Calculated properties

| formula | space group | case | observed | method | result |
|---|---|---|---|---|---|
| InSbO3 | R-3 | - | - | r2SCAN+rVV10 | ρ 5.91 g/cm^3; energy relative to competing phases 46 meV atom⁻¹; cohesive energy E<sub>c</sub> 4.43 eV per atom |
| CeTm<sub>2</sub>O<sub>4</sub> | #166 | - | - | r2SCAN+U | ρ 9.37 g/cm^3; energy relative to competing phases 59 meV atom⁻¹; density of states at the Fermi level 0.15 per eV per atom |
| Cu<sub>2</sub>HfO<sub>3</sub> | #129 | - | - | r²SCAN | ρ 7.37 g/cm^3; energy relative to competing phases 283 meV atom⁻¹; cohesive energy E<sub>c</sub> 5.65 eV per atom |
| MoCrB<sub>4</sub> | #156 | - | - | r²SCAN | ρ 6.16 g/cm^3; energy relative to competing phases 47 meV atom⁻¹; cohesive energy E<sub>c</sub> 6.00 eV per atom; density of states at the Fermi level 0.34 per eV per atom |
| t-Se | - | - | density = 4.82 g/cm³ (grey, 293 K), cohesive energy = 227.07 kJ/mol (atomisation enthalpy) | r2SCAN+rVV10 | ρ 4.88 g/cm^3; cohesive energy E<sub>c</sub> 2.70 eV per atom |
| SrO | #205 | - | SrO (Fm-3m): density = 5.009 g/cm³ (298 K), cohesive energy = 239.8 kcal/mol, or 5.199 eV per atom (atomization energy per formula unit) | r²SCAN | ρ 4.37 g/cm^3; energy relative to competing phases 285 meV atom⁻¹; cohesive energy E<sub>c</sub> 5.01 eV per atom |
| Ta<sub>3</sub>Ni<sub>2</sub>Ga | #12 | - | - | r²SCAN | ρ 13.91 g/cm^3; energy relative to competing phases 15 meV atom⁻¹; density of states at the Fermi level 0.74 per eV per atom |
| zinc-blende CoO | #216 | - | CoO (Fm-3m): density = 6.5 g/cm³ (298 K), cohesive energy = 937 kJ/mol (heats of formation) | r²SCAN | ρ 5.46 g/cm^3; energy relative to competing phases 75 meV atom⁻¹; cohesive energy E<sub>c</sub> 4.90 eV per atom |
| Ba<sub>8</sub>Mn<sub>3</sub>Ta<sub>4</sub>O<sub>24</sub> | #164 | - | - | r2SCAN+U | ρ 7.48 g/cm^3; energy relative to competing phases 55 meV atom⁻¹ |
| Sc<sub>2</sub>Ir<sub>2</sub>B | #15 | - | - | r²SCAN | ρ 9.96 g/cm^3; energy relative to competing phases 219 meV atom⁻¹; cohesive energy E<sub>c</sub> 6.50 eV per atom; density of states at the Fermi level 0.50 per eV per atom |
| InMoN<sub>2</sub> | #12 | without spin polarization | - | r²SCAN | ρ 7.89 g/cm^3; cohesive energy E<sub>c</sub> 4.71 eV per atom; density of states at the Fermi level 0.095 per eV per atom |
| CuSc2TeO6 | Cm | - | - | r2SCAN+rVV10 | ρ 5.24 g/cm^3; energy relative to competing phases 99 meV atom⁻¹; cohesive energy E<sub>c</sub> 5.60 eV per atom; density of states at the Fermi level 0.04 per eV per atom |